Calculated properties

compound	case	method	remark	IR intensity per cell with the field normal to the surface [km/mol]
otherwise H-terminated Si(001)-2×1	band of the twist of BH2 bonded to Ge and Si (mixed with the wag of H bonded to B and Si; one mode per cell) at the reacting site after the step B2H6(g) → BH3* + BH3(g) (at the two atoms of one dimer (bare Si and bare Ge)), 2.4 nm² cell	rev-vdW-DF2	not checked against measurements; the product may have lower forms	0.0